DFT results

amorphous InGaZnO4 with 6.9 OH per nm², surface Ga atom (bonded to 4 O; 1.6 Å below the adsorbate-free surface's top heavy atom) beside the adsorbed product of the step O-ZnEt* + H2O → O-Zn(OH)* + C2H6 (earlier: ZnEt2 binds at O-H and loses Et as C2H6), coverage 0.86 per nm² by r2SCAN on r2SCAN+rVV10 geometries (remark: one small patch, and a learned potential made the glass; the surface is metastable, as it has a lower form; the product may have lower forms) → Ga Bader charge (ground state) 1.86 e, QTAIM charge of Ga in the presence of the core hole, including the hole's charge 2.23 e
beta-gallium sesquioxide [C2/m], complex of a C dopant on an O site and a N dopant on an O site, charge -1, on the O site with 3 Ga at 1.84 to 1.94 Å, atom: Ga with 1 C at 1.97 Å and 5 O at 1.97 to 2.25 Å, 2.0 Å from the defect by r2SCAN meta-GGA → net Bader charge on Ga in the ground state 1.77 e, change in Ga Bader charge relative to the perfect crystal -0.23 e
wurtzite GaN [P63mc], interstitial Li, charge +1, atom: Ga with 4 N at 1.89 to 2.01 Å and 1 Li at 2.32 Å, 2.3 Å from the defect by r2SCAN meta-GGA → net Bader charge on Ga in the ground state 1.57 e, change in Ga Bader charge relative to the perfect crystal -0.04 e
clean GaAs(110) surface, surface Ga atom (bonded to 3 As, and to O of the adsorbate; 0.5 Å below the adsorbate-free surface's top heavy atom) beside intact adsorbed acetic acid, areal coverage of 0.74 per square nanometer by r2SCAN on r2SCAN+rVV10 geometries → Ga Bader charge (ground state) 0.88 e, QTAIM charge of Ga in the presence of the core hole, including the hole's charge 0.85 e